When the (11-20) rhombohedral NbLiO<sub>3</sub> surface [R3c] (5.1 Å slab) is calculated with MACE-MPA-0 (machine-learned potential), the surface energy is 0.80 J/m². When ilmenite-type SnZnO<sub>3</sub> [R-3] is calculated with PBE, the formation energy is -1.50 eV per atom.